Ag2S2O7 in P-1, (100) surface, ending in O over O, O and 2 Ag
functional: r2SCAN
surface energy: 0.17 J m⁻²

monoclinic Sc6PS5(1 0 -1) in C2/m, Sc6PS5 termination above Sc6PS5
functional: r2SCAN
surface energy: 0.70 J m⁻²